Computed values

Crystal	System	Functional	Remark	⁶⁷Zn quadrupolar coupling constant C_Q [MHz]
low-density amorphous structure of InGaZnO4 at 5.24 grams per cubic centimetre	Zn atom (bonded to 5 O; 3.82 Å from the defect) at an O vacancy holding one H (charge -1; as H on metal; the missing O was bonded to 2 In and 1 Ga; nearest metals In at 1.6 Å, In at 2.0 Å, In at 2.9 Å, In at 3.5 Å and Ga at 3.5 Å)	HSE06 on r2SCAN geometries	such values missed their lab check; a learned potential made the glass; metals trap two of the electrons, and in HSE06 such forms are almost never as stable as charge +1	8.9
amorphous In-Ga-Zn oxide (In:Ga:Zn = 1:3:6)	Zn atom (bonded to 4 O; 2.70 Å from the defect) at interstitial H (charge +1; as a hydroxyl; nearest metals Zn at 2.5 Å, Zn at 2.7 Å, In at 2.7 Å, Zn at 2.7 Å and Ga at 2.8 Å)	LAK on r2SCAN geometries	such values missed their lab check; a learned potential made the glass; includes a lasting rearrangement of the glass	-21.8
amorphous multicomponent oxide with In, Ga and Zn cations in a mole ratio of 1:1:4	Zn atom (bonded to 4 O; 3.47 Å from the defect) at an O vacancy (charge 0; the missing O was bonded to 1 In, 1 Ga and 2 Zn; nearest metals Ga at 1.6 Å, Zn at 1.7 Å, In at 2.4 Å, Zn at 2.6 Å and Zn at 3.3 Å)	HSE06 on r2SCAN geometries	such values missed their lab check; a learned potential made the glass	20.8